Simulation summary

According to PET-MAD-S 1.6 (machine-learned potential), LiInW2O6 in Fm-3m (remark: doubtful: the cell and its end members may not have kept one structure) has an excess enthalpy over a mechanical mixture of R-3c LiWO3 and R-3c InWO3 of 56.72 meV atom⁻¹.